Simulation summary

CaRb2H4, (001) slab, about 15 Å thick, with Cl for the outermost H | HSE06 | calculated minimum direct energy gap 5.038 eV
ordered W0.5Mo0.5Se0.5Te1.5 (space group Pm, monoclinic), two-dimensional (2D) nanosheet, 2 layers | rev-vdW-DF2 | calculated minimum direct energy gap 0.892 eV